Simulation summary

r2SCAN meta-GGA gives VCu2 in P6/mmm, #191 a permittivity at 633 nm (ε1) of 1.6 and a permittivity at 633 nm (ε2) of 42.